ScAg3As2O8 in C2/m was studied in DFT-HSE06, where its formation energy equals -1.43 eV per atom.
Within LAK, a neutral O interstitial in W3MoSi8 in Cmmm (24-atom cell) is found to have a density of states within about 0.4 eV of the Fermi level of 0.130 states/eV per atom.